Computed values

With r2SCAN, we obtain for Cs2SrMnBr6 (space group Fm-3m) a volume per atom of 36.4 Å³/atom.

With PET-MAD-S 1.6 (machine-learned potential), we obtain for trigonal Ga<sub>2</sub>Al<sub>2</sub>N<sub>3</sub>As (space group P3m1) ((0001) biaxial strain, ε = +1%) a volume per atom of 13.3 Å³/atom.

Calculations on Ge3S2Se2Te2 (space group P3m1) with r2SCAN+rVV10 yield a volume per atom of 23.3 Å³/atom.

Calculations on tetragonal MgZr<sub>3</sub>Ti<sub>2</sub> (space group P4/mmm) with PBEsol yield a volume per atom of 20.5 Å³/atom.